DFT results

With HSE, we obtain for a Sb-vacancy complex in diamond-cubic Ge (at the measured lattice, charge -2, spin 1/2, about Cs symmetry, nucleus: Sb with 3 Ge at 2.64 to 2.65 Å, part of the defect, 3.37 Å from the atom with the most spin) (remark: probably depends on the cell's size; the isotropic part lacks core polarization) a ¹²¹Sb isotropic hyperfine parameter a of -35.5 MHz and a b(¹²¹Sb) (hyperfine convention A∥ = a + 2b) of 0.95 MHz. With rev-vdW-DF2//r2SCAN+rVV10, we obtain for the reaction Al(PEt3)* + 3 F* → Al vacancy + AlF3(PEt3)(g) at a top Al atom (originally bonded to 3 F and 3 O) on fluorinated (0001)-oriented alpha-phase Al$_2$O$_3$, fluorine areal density 10.2×10¹⁴ cm⁻² (on a reconstructed surface, cell area 1.37 nm²) (remark: not checked against measurements; the surface has many rebuilt forms, and lower ones may exist) a desorption energy of the etching product of 4.54 eV. With rev-vdW-DF2, we obtain for Ti(CH3NCH2)(N(CH3)2) adsorbed on Al-terminated Al3Ti(110) precovered with 8.6 C per nm² (surface cell area 1.4 nm²) (remark: this method missed its lab check on clean surfaces; the surface itself rearranges; the layer rearranges into a higher form than its reference, and a lower one may exist; the layer has a lower arrangement that the search missed; may include a further rebuilding of the surface) a formation energy referenced to solid Ti and gas-phase CH$_4$, NH$_3$ and H$_2$ of 0.34 eV. With HISS, we obtain for interstitial H in amorphous In-Ge oxide (In:Ge = 5:1) (155-atom sample no. 6, Fermi level at the conduction band minimum, against ½H2) (remark: a learned potential made the glass; the activation energy is too high, to judge by measurements on In-Ga-Zn oxides) an E$_f$ + E$_m$ (lowest formation energy, long-range migration barrier), q = +1 of 0.19 eV. Calculations on the third intermediate along the aqueous HF etching pathway of silicon nitride, modeled as Si-N bond cleavage in the SiF$_3$-NHSi(NH$_2$)$_3$ cluster (3 further explicit waters, etchant at 1 mol/L, associative path; at this point: adduct) with B3LYP-D4/C-PCM yield a length of the Si–N bond to the leaving group of 2.041 Å, a new Si–O bond length of 1.758 Å and an angle between the newly bound group and the leaving group at the reaction center of 88 °. With rev-vdW-DF2, we obtain for the P-on-Se substitutional defect in suspended monolayer 2H-WSe$_2$ subjected to 2% equibiaxial tension (remark: a lower bound, as the guest's own compounds aren't counted; not checked against measurements) an E$_f$ (q = 0), W-rich, μ_P from black P of 0.62 eV and an E$_f$ (q = 0), Se-rich, μ_P from black P of 1.34 eV. With rev-vdW-DF2, we obtain for the elementary step Mo((CH$_3$)$_3$CN)2(N(CH$_3$)$_2$)2(ads) → Mo(CH$_3$C(CH$_2$)(CH$_3$)N)((CH$_3$)$_3$CN)(N(CH$_3$)$_2$)2(ads) + H(ads) on CO-precovered Mo(321) (5.4 CO nm⁻²) (surface cell area 1.67 nm²) (remark: this method missed its lab check on clean surfaces' barriers) an activation energy from the adsorbed reactant of 0.61 eV, a transition-state energy relative to the gas-phase reactant of -2.67 eV and a ΔΔE_TS (covered − clean, each vs. gas phase) of 1.40 eV. With r2SCAN ΔSCF on r2SCAN+rVV10 geometries, we obtain for a surface Cu atom (bonded to 9 Cu, and to N of the adsorbate; 0.1 Å above the adsorbate-free surface's top heavy atom; one of 3 alike) beside the adsorbed product of the step NMe2* → NMe* + CH3* (earlier: NMe2 is adsorbed alone) on adsorbate-free Cu(111) (adsorbate coverage of 1.14 per nm²) (remark: its lab check passed, but had no case like this; the product may have lower forms) a Cu 2p3/2 binding energy (referenced to the Fermi level, calibrated to one measured line) of 932.57 eV, a ΔBE(Cu 2p3/2) vs. the substrate peak of -0.23 eV, an initial-state contribution to the Cu 2p3/2 core-level shift relative to the substrate peak of 0.02 eV and a screening component of the substrate-referenced copper 2p3/2 binding-energy shift of -0.25 eV.